Computed values

the copper zinc tin selenide Cu₂ZnSnSe₄ (I4̄2m) ((001) in-plane biaxial strain of -1.6%) was studied in DFT (PBEsol), where its strain energy equals 2.784 meV atom⁻¹ and its average in-plane stress (σ_xx + σ_yy)/2 (tensile > 0) equals -1.191 GPa.
CrPbSTe (R3m) was studied in DFT (PBEsol) (remark: not the ground state), where its N(E) within ~0.2 eV of E_F equals 0.454 states/eV per atom, its average Fermi velocity equals 4.968 10⁵ m/s, its spin polarization P close to the Fermi level equals 36.60 % and its largest on-site spin moment equals 2.720 μ_B.
Within rigid-ion Morse (force field), the nickel oxide NiO (R3̄m) (uniaxial [112̄0] strain of +2%, laterally clamped) is found to have a strain energy of 3.803 meV atom⁻¹ and an applied uniaxial stress (σ > 0 for tension) of 6.465 GPa.
MgFeO2 (R-3m) (+3% uniaxial strain along [1-100]) was studied in DFT-LDA, where its net magnetic moment μ equals 1.00 μB per atom.
Within GW (G0W0@PBE), the indium scandium nitride InScN₂ (P3m1) is found to have a computed direct band gap of 2.118 eV.
the rhenium tungsten sulfide ReWS₄ (Pm) was studied in rSCAN, where its N(E) within ~0.2 eV of E_F equals 0.436 states/eV per atom.
GeSi₂ (I4̄m2) (+2% uniaxial deformation along [001]) was studied in DFT (PBE) (remark: without LO-TO splitting), where its top zone-centre optical mode equals 465 cm^-1.
Within PET-OMat-S (machine-learned potential), the indium gallium arsenide In₂Ga₃As₅ (R3m) ((0001) in-plane biaxial strain of +1%) is found to have a strain energy of 1.842 meV atom⁻¹ and an average in-plane stress (σ_xx + σ_yy)/2 (tensile > 0) of 1.110 GPa.
Within PBE0, the scandium tantalum niobium oxide Sc₂TaNbO₈ (I4̄) ((001) in-plane biaxial strain of -1%) is found to have a computed VBM–CBM gap of 5.79 eV.
BaSrZr2O6 (Pmm2) was studied in rigid-ion Morse (force field) (remark: doubtful; without LO-TO splitting), where its top zone-centre optical mode equals 871 cm^-1.
the lutetium scandium manganese oxide LuScMn₂O₆ (P3̄m1) was studied in LAK, where its net magnetic moment μ equals 0.80 μB per atom.
PbSi4C5 (I-4m2) was studied in DFT (PBEsol), where its electron effective mass m* equals 0.32 mₑ.